PET-OMAD-S (machine-learned potential) predicts that zincblende CdTe (under 1 GPa pressure) has a G_H of 12.87 GPa, a Young's modulus (Voigt–Reuss–Hill average) of 35.13 GPa, an elastic constant C11 of 53.29 GPa, an elastic constant C12 of 38.32 GPa, an elastic constant C44 of 18.50 GPa and a Hill-averaged Poisson ratio of 0.365. Experimentally, CdTe (F-43m) at ambient pressure has a shear modulus of 14.2 GPa, a C12 of 36.5 GPa (single crystal, 293 K, ultrasonic) and a Poisson's ratio of 0.4. Experimentally, CdTe (cubic, F-43m) at ambient pressure has a Young's modulus of 36.52 GPa. Experimentally, CdTe (zincblende, F-43m) at ambient pressure has a C11 of 55.7 GPa (77 K) and a C44 of 19.6 GPa (77 K).